Computed values

Compound & Space group & Method & DOS within ~0.4 eV of E$_F$ [states/eV per atom] \\
\hline
Ba6GaBiO2 & P4/mmm & PBE+D3(BJ) & 0.471 \\